Si0.15P0.15Te0.5S0.2 glass
functional: r²SCAN+rVV10
remark: a learned potential made the glass
density ρ: 4.120 g/cm^3
E: 17.5 GPa
mean coordination number: 2.48
average distance between bonded atoms: 2.443 angstrom
formation energy per atom: -0.0995 eV per atom

Si0.5Ti0.19Y0.17La0.14O1.845 glass
functional: r²SCAN with HSE06's shift
remark: a learned potential made the glass
calculated Tauc optical gap: 4.43 eV
n (λ = 633 nm): 1.828